formula & system & method & remark & ¹⁷O C_Q [MHz] \\
\hline
amorphous InGaZnO4 (cooled at 270 K/ps) & O atom (bonded to 1 In, 2 Ga and 1 Zn at 1.88 to 2.28 Å), defect-free, quenched sample 4 & LAK on r2SCAN geometries & such values missed their lab check; a learned potential made the glass & 4.65 \\